Computed values

Within r²SCAN+rVV10, hexagonal Ho(10$\bar{1}$1) covered by body-centered tetragonal In(110), fit 3 is found to have an interface separation energy of 2.48 J/m², a shortest film–substrate distance of 3.21 angstrom and a contact potential across the interface of 0.838 eV.